SiP in P3̄m1, +1% biaxial strain in the (0001) plane
functional: r2SCAN+rVV10
E(ε) − E(0): 2.603 meV atom⁻¹
average in-plane stress (tensile positive): 2.022 GPa

Hg₂Zn₄TeSSe₄ in C2, +1.2% shear strain between [100] and [010]
functional: DFT (PBEsol)
E(ε) − E(0): 0.348 meV atom⁻¹
τ: 0.378 GPa

Mg₂Pd₃Sb in P3̄m1, +2.4% biaxial strain in the (0001) plane
functional: HSE06 hybrid DFT
remark: doubtful
E(ε) − E(0): 11.07 meV atom⁻¹

zircon-type LuPO₄, +1.5% uniaxial strain along [001]
functional: r2SCAN meta-GGA
E(ε) − E(0): 2.526 meV atom⁻¹
stress along the uniaxial loading direction (positive for tension): 4.635 GPa

Ge₃Si in Pmma, +1.5% biaxial strain in the (010) plane
functional: rSCAN
E(ε) − E(0): 5.652 meV atom⁻¹
average in-plane stress (tensile positive): 2.659 GPa

InSb2Te in P-1, -1.5% biaxial strain in the (010) plane, other dimensions held
functional: DFT (PBEsol)
E(ε) − E(0): 4.555 meV atom⁻¹
average in-plane stress (tensile positive): -1.728 GPa

K₃NaMoWO₈ in P3m1, +1% uniaxial strain along [11-20], other dimensions held
functional: DFT (PBEsol)
remark: doubtful: the cells may differ in a second way, such as a distortion that only some of them made, so their differences needn't come from the stated change
E(ε) − E(0): 0.025 meV atom⁻¹
stress along the uniaxial loading direction (positive for tension): 0.363 GPa

LiHgBiF₆ in P3, +1% uniaxial strain along [0001], other dimensions held
functional: r2SCAN meta-GGA
E(ε) − E(0): 0.492 meV atom⁻¹
stress along the uniaxial loading direction (positive for tension): 1.291 GPa

RbKLi2Se2 in P4mm, +3% biaxial strain in the (110) plane, other dimensions held
functional: r2SCAN meta-GGA
E(ε) − E(0): 7.838 meV atom⁻¹
average in-plane stress (tensile positive): 1.492 GPa

rock salt TiN, +1% biaxial strain in the (001) plane
functional: MEAM (force field)
E(ε) − E(0): 4.036 meV atom⁻¹
average in-plane stress (tensile positive): 6.631 GPa

A-type La₂O₃, +2% uniaxial strain along [1-100]
functional: r2SCAN meta-GGA
E(ε) − E(0): 1.650 meV atom⁻¹
stress along the uniaxial loading direction (positive for tension): 1.648 GPa

BeZn₄SeTe₄ in Imm2, +1.5% biaxial strain in the (100) plane
functional: DFT (PBEsol)
E(ε) − E(0): 3.810 meV atom⁻¹
average in-plane stress (tensile positive): 1.573 GPa

zinc-blende GaAs in F-43m, +4.5% shear strain between [001] and [110]
functional: PET-OMAD-S (machine-learned potential)
E(ε) − E(0): 7.152 meV atom⁻¹
τ: 2.226 GPa

Cu₂Al₂SeSTe₂ in C2, -1.5% uniaxial strain along [010]
functional: optB88-vdW
E(ε) − E(0): 0.726 meV atom⁻¹
stress along the uniaxial loading direction (positive for tension): -0.646 GPa

SrLu2S2H4 in I4/mmm, +1% uniaxial strain along [100]
functional: r2SCAN+D3(BJ)
E(ε) − E(0): 0.669 meV atom⁻¹
stress along the uniaxial loading direction (positive for tension): 1.486 GPa

Na₂Pd₃O₄ in Immm, +1% uniaxial strain along [001]
functional: r2SCAN+D3(BJ)
E(ε) − E(0): 0.443 meV atom⁻¹
stress along the uniaxial loading direction (positive for tension): 1.175 GPa

W₃MoS₃Se₅ in P3m1, +2% biaxial strain in the (0001) plane, other dimensions held
functional: GFN1-xTB (tight binding)
remark: doubtful: it relaxed to a cell whose proportions differ from the given one's by over 8%
E(ε) − E(0): 8.996 meV atom⁻¹
average in-plane stress (tensile positive): 3.798 GPa

AgZnPO₄ in I4̄, +1.6% biaxial strain in the (001) plane
functional: PBEsol+U
E(ε) − E(0): 1.169 meV atom⁻¹
average in-plane stress (tensile positive): 0.847 GPa

Mg₃Zn₂O₅ in R3̄m, +1.6% biaxial strain in the (0001) plane
functional: DFT (PBEsol)
E(ε) − E(0): 5.089 meV atom⁻¹
average in-plane stress (tensile positive): 5.524 GPa

Hg4ZnS5 in I-4m2, +1% uniaxial strain along [100]
functional: Hartree-Fock
E(ε) − E(0): 0.524 meV atom⁻¹
stress along the uniaxial loading direction (positive for tension): 0.633 GPa

Sc2O2S in P-3m1, -3% uniaxial strain along [0001]
functional: PET-OMat-S+D3(BJ) (machine-learned potential)
E(ε) − E(0): 6.833 meV atom⁻¹
stress along the uniaxial loading direction (positive for tension): -5.407 GPa

GdTaO₄ in P2/c, -2% biaxial strain in the (001) plane
functional: PET-OMat-S (machine-learned potential)
E(ε) − E(0): 7.945 meV atom⁻¹
average in-plane stress (tensile positive): -5.095 GPa

Be₂Mg₂Se₃Te in R3m, +2% uniaxial strain along [1-100], other dimensions held
functional: r2SCAN meta-GGA
E(ε) − E(0): 2.346 meV atom⁻¹
stress along the uniaxial loading direction (positive for tension): 1.563 GPa

IrPS in P2₁3, +2.4% uniaxial strain along [001]
functional: DFT (PBEsol)
E(ε) − E(0): 11.07 meV atom⁻¹
stress along the uniaxial loading direction (positive for tension): 9.744 GPa